Q: What does r2SCAN meta-GGA give for LaSc2Se4 (Cmcm)?
A: The total magnetic moment per atom is 0.00 Bohr magnetons per atom.

Task: estimate the the study of adsorption in HSE06 (starting from r²SCAN's structures) result for the (110) surface plane of silver aluminum ditelluride (AgAlTe2) (I-42d).
Answer: HSE06 adsorption energy of H 0.78 eV